Computed values

Q: What does r2SCAN meta-GGA give for a Ce_In center in ZnInGaO₄ [R3m, rhombohedral] (remark: this charge state isn't settled)?
A: The distance from the Ce atom to its nearest neighbour, O (charge 0) is 2.32 Å and the displacement of the Ce atom from the lattice site (charge 0) is 0.05 Å.